Within HSE06+D3, Ba12Ga3O5 [Ia-3d] is found to have an energy of formation of -1.42 eV/atom.

Within DFT (r2SCAN), monoclinic Ga<sub>3</sub>AgY<sub>3</sub> [C2/m] is found to have an energy of formation of -0.66 eV/atom.

Within DFT (r2SCAN), antiperovskite InLa<sub>3</sub>O [Pm-3m] is found to have an energy of formation of -1.59 eV/atom.

Mg2HgCd2Se5 [I-4m2] was studied in r²SCAN+rVV10, where its energy of formation equals -0.91 eV/atom.

tetragonal RuMnCeGe<sub>2</sub> [I-4m2] was studied in DFT (r2SCAN), where its energy of formation equals -0.65 eV/atom.

Sb8S3 [R-3m] was studied in r²SCAN+D4, where its energy of formation equals -0.08 eV/atom.

Within DFT (r2SCAN), tetragonal PdCoSi [P4/nmm] is found to have an energy of formation of -0.45 eV/atom.

Within r²SCAN+U, monoclinic VY<sub>2</sub>O<sub>5</sub> [C2/c] is found to have an energy of formation of -3.40 eV/atom.

Within DFT (r2SCAN), hexagonal Sn<sub>2</sub>Ni<sub>3</sub>Y [P-62m] is found to have an energy of formation of -0.44 eV/atom.

Within DFT (r2SCAN), rhombohedral Th<sub>5</sub>C<sub>4</sub> [R-3m] is found to have an energy of formation of -0.39 eV/atom.

Within r²SCAN+rVV10, hexagonal AlPt<sub>2</sub>Mg<sub>4</sub>Si [P-6m2] is found to have an energy of formation of -0.70 eV/atom.

V2Rh5Ge [Pbam] was studied in DFT (r2SCAN), where its energy of formation equals -0.49 eV/atom.

Within r²SCAN+rVV10, Ca2Pd4Al3 [Cmce] is found to have an energy of formation of -0.82 eV/atom.

Y4N3S [R-3m] was studied in DFT (r2SCAN), where its energy of formation equals -2.04 eV/atom.

monoclinic ScCa<sub>15</sub>Sr<sub>8</sub>Sb<sub>16</sub> [Cm] was studied in hybrid DFT (HSE06), where its energy of formation equals -1.15 eV/atom.

tetragonal Mg<sub>2</sub>Cs<sub>3</sub>F<sub>7</sub> [I4/mmm] was studied in DFT (r2SCAN), where its energy of formation equals -3.39 eV/atom.